First-principles data

(010) Mg₇GeSb₈F₄₀ surface [P1, no. 1]; r2SCAN; surface energy per unit area: 0.3 J/m^2
Na2MgSiO4 [Pc], (010) surface; r2SCAN; surface energy per unit area: 0.9 J/m^2
(022̄1) CrSi₁₅N₃₂ surface [R3̄, no. 148]; r2SCAN (remark: may be polar); surface energy per unit area: 2.2 J/m^2
La4Ni3Ge [Pmm2], (001) surface, no spin; r2SCAN; surface energy per unit area: 0.6 J/m^2
(213̄0) intermetallic WCo₃ surface [P6̄m2, no. 187]; r2SCAN; surface energy per unit area: 2.2 J/m^2
Co₇NiSi₁₆ (cobalt nickel silicide) [Fm3̄m, no. 225], (110) face, without spin polarization; r2SCAN; surface energy per unit area: 1.9 J/m^2
LiRh2Ge [Fm-3m], (100) surface; r2SCAN; surface energy per unit area: 2.0 J/m^2
(010) Sb₃O₂F₅ surface [P2/c, no. 13]; r²SCAN+rVV10; surface energy per unit area: 0.3 J/m^2